First-principles data

crystal & space group & theory & cell volume per atom [Å3/atom] \\
\hline
CrV$_{4}$Ti & #11 & r2SCAN & 14.2 \\
YLa$_{2}$Tl$_{3}$Se$_{6}$ & #12 & r2SCAN+rVV10 & 30.6 \\
CuH$_{2}$Se$_{2}$O$_{6}$ & #14 & r2SCAN+U & 12.5 \\
IrRh$_{2}$ & #139 & r2SCAN & 13.9 \\